First-principles data

[DFT (r2SCAN)] KNaOsF6 (space group P312): magnetic moment per atom = 0.22 μB per atom
[DFT (r2SCAN)] Ca2GaF7 (space group Pnma): energy above the convex hull = 1 meV/atom, cohesive energy (E_coh) = 5.03 eV atom⁻¹, mass density = 3.53 g/cm3